- SnS, sheet, -0.75% biaxial strain in its plane: PBEsol electron affinity χ 3.20 eV
- Bi2SeTe2, atomically thin sheet: PBEsol electron affinity χ 4.60 eV
- Ga4N3Cl3, atomically thin sheet: HSE06@PBE (remark: doubtful) electron affinity χ 3.79 eV
- ZrPtSe2Te2, atomically thin sheet, +1.5% biaxial strain in its plane: PBEsol (remark: doubtful) electron affinity χ 4.55 eV
- BiSbN2F2, sheet: r²SCAN+rVV10 electron affinity χ 4.39 eV
- VSSe, atomically thin sheet, -1% biaxial strain in its plane: PBE (remark: doubtful) electron affinity χ 5.77 eV
- GeSSe, atomically thin sheet: PBE (remark: doubtful) electron affinity χ 5.87 eV
- ScSnSbTe4, atomically thin sheet: PBE (remark: doubtful) electron affinity χ 3.87 eV